Computed values

Crystal; System; Functional; Remark; Result
NiAl(110) (clean surface); "surface Ni atom (bonded to 6 Al and 4 Ni, and to Si of the adsorbate; 0.1 Å below the adsorbate-free surface's top heavy atom; one of 2 alike) beside intact adsorbed SiCl2, adsorbed at a surface density of 1.08 × 10¹⁴ per cm²"; r²SCAN ΔSCF on r²SCAN+rVV10 geometries; its lab check passed, but had no case like this; "Ni 2p3/2 core-level binding energy (CLBE, Fermi-level reference, aligned to one measured peak) 853.19 eV; EB(Ni 2p3/2) − EB(substrate Ni 2p3/2) 0.31 eV; Ni 2p3/2 core-level shift excluding final-state screening, relative to the same line of the substrate 0.31 eV; final-state term of ΔEB(Ni 2p3/2) relative to the substrate peak 0.00 eV"
bare NiSi (010) substrate (Pnma axes, b < a, c); "surface Ni atom (bonded to 4 Si, and to As of the adsorbate; 0.1 Å above the adsorbate-free surface's top heavy atom) beside reacted AsH3 (split into AsH (on Ni and Si) and 2 × H (on Si)), adsorbed at a surface density of 0.89 × 10¹⁴ per cm²"; RPBE ΔSCF on r²SCAN+rVV10 geometries; "its lab check passed, but had no case like this; the thin slab distorts; the surface is metastable, as it has a lower form; its calibration, in a metal, may not carry over; other products may be lower"; Ni 2p3/2 core-level binding energy (CLBE, Fermi-level reference, aligned to one measured peak) 853.05 eV